{"compound": "clean TiN (100) facet", "system": "inhibitor layer of phenylphosphonic acid (bound by PhPO3H2 → PC6H6O3* + ½ H2), 1.78 nm² cell", "method": "rev-vdW-DF2//r2SCAN+rVV10", "remark": "r2SCAN+rVV10 missed its lab check on layers' densities and losses; its electronic state is in doubt", "reaction energy per newly adsorbed molecule as the surface density rises from 0 to 0.6 molecules/nm² [eV]": -3.14}